Computed values

O-deficient site (V_O) with 2 H added, close to the a-Al2O3/a-SiO2 interface, 1.2 Å into the amorphous Al2O3 from interface 1 by r2SCAN (remark: one site in one model; a nearby site is lower; a lower state of another sort isn't counted; not checked against measurements) → E_bind (>0 if bound) with respect to 2 separate H_i at 2.1 Å inside a-Al2O3, EF at the a-Al2O3 conduction-band minimum -0.23 eV